Simulation summary

Compound & Space group & Case & Functional & Remark & Result \\
\hline
CuRhTi & I4mm & - & PBEsol & - & density of states within about 0.2 eV of the Fermi energy 0.508 states/eV per atom; ⟨v$_{F}$⟩ 2.801 10⁵ m/s; direction-averaged ω$_{p}$ 3.182 eV; free-carrier plasma energy in the ab plane 3.196 eV; unscreened plasma frequency along c 3.155 eV; orientationally averaged ρλ figure of merit 19.78 10⁻¹⁶ Ω m² \\
PtSnZrS$_{6}$ & P3m1 & - & PET-MAD-S 1.6+D3(BJ) (machine-learned potential) & without LO-TO splitting & highest phonon wavenumber at q = 0 (without LO–TO splitting) 370 cm-1 \\
AlAuTa & P4/nmm & - & optB86b-vdW & - & volume 17.1 Å^3/atom \\
CaK$_{2}$H$_{3}$F & Immm & ε$_{biax}$ = -0.5% in the (001) plane & PBEsol+D4 & - & calculated bandgap energy 3.12 eV \\
Pt$_{2}$Cu$_{3}$Ag & P3m1 & - & PET-OMat-S (machine-learned potential) & - & minimum optical phonon frequency ω$_{min}$ at the Γ point (imaginary modes negative) 36.92 cm-1 \\
Al$_{2}$BaSiSe$_{6}$ & P1 & ε$_{biax}$ = +2.4% in the (010) plane & PBEsol & without LO-TO splitting & highest phonon wavenumber at q = 0 (without LO–TO splitting) 428 cm-1 \\
Pb$_{2}$Sb$_{2}$O$_{4}$IBr & Pm & - & r²SCAN & - & calculated bandgap energy 2.62 eV \\
Sc3As2S & Immm & - & r²SCAN & - & E$_{f}$ -1.83 eV/atom \\
VZrCN & I41md & - & HSE06 & - & calculated bandgap energy 0.00 eV \\
Rh$_{2}$LaB$_{2}$C & I4/mmm & - & r²SCAN+D3(BJ)-ATM & - & volume 12.9 Å^3/atom \\
Na$_{3}$HF$_{2}$ & Immm & - & r²SCAN+D3(BJ)-ATM & - & static dielectric constant ε$_{0}$ 5.4 \\
Al$_{2}$In$_{3}$AsSb$_{4}$ & R3m & - & PET-MAD-S 1.6 (machine-learned potential) & - & volume 31.3 Å^3/atom \\
CdAuKS$_{2}$ & P2/c & - & LMBJ & - & calculated lowest direct bandgap 3.585 eV \\
Al5P2As3 & C2 & - & GFN1-xTB (tight binding) & - & Debye temperature from elastic wave velocities 379.1 K \\
Pd$_{4}$Ti & I4/m & - & PBEsol & - & elastic stiffness c33 249.4 GPa; elastic stiffness c44 98.83 GPa; direction-averaged ω$_{p}$ 2.723 eV; free-carrier plasma energy in the ab plane 2.682 eV; unscreened plasma frequency along c 2.803 eV; orientationally averaged ρλ figure of merit 14.51 10⁻¹⁶ Ω m² \\
CsRhTe2 & R-3m & - & PET-OMat-S (machine-learned potential) & - & volume 31.6 Å^3/atom \\
BaSrN₆Cl₂ & Pm & - & N12 & - & volume 18.0 Å^3/atom \\
AlIn$_{2}$Sc$_{3}$ & P4/mmm & - & revTPSS & - & density of states within about 0.4 eV of the Fermi energy 0.836 states/eV per atom \\
Al$_{3}$Ga$_{2}$In$_{2}$Sb$_{7}$ & R3m & - & PBEsol & - & modulus of rigidity (Hill average) 25.83 GPa; Young's modulus E in the Hill approximation 65.94 GPa; elastic stiffness c11 86.84 GPa; elastic stiffness c12 32.60 GPa; elastic stiffness c13 27.10 GPa; elastic stiffness c33 95.26 GPa \\
MgAs$_{2}$ & Pna2$_{1}$ & - & PBEsol & - & E$_{f}$ -0.24 eV/atom \\
In2GaAlO6 & P-6m2 & +1.6% biaxial strain in the (0001) plane & r²SCAN & - & unit-cell edge length a 3.345 Å; unit-cell edge length c 11.80 Å; theoretical density 6.133 g/cm3; average nearest-neighbor distance 1.966 Å; distance from indium to the closest atom in its first coordination shell 2.195 Å; distance from In to its farthest first-shell neighbor 2.196 Å \\
Zn$_{2}$PdZr & Imm2 & - & N12 & - & density of states within about 0.4 eV of the Fermi energy 0.451 states/eV per atom \\
Pt$_{2}$PdSb$_{2}$ & R$\bar{3}$m & -2% [1$\bar{1}$00] uniaxial strain & r²SCAN & - & density of states within about 0.2 eV of the Fermi energy 0.354 states/eV per atom; strain energy E$_{s}$ 1.713 meV/atom; uniaxial stress (tension positive) -1.327 GPa \\
CaRuO4 & I41/a & +0.5% biaxial strain in the (001) plane & HSE06 & - & calculated lowest direct bandgap 2.224 eV; maximum site-projected spin moment 0.948 μB; strain energy E$_{s}$ 0.327 meV/atom; average of the two in-plane principal stresses (tension taken as positive) 0.805 GPa \\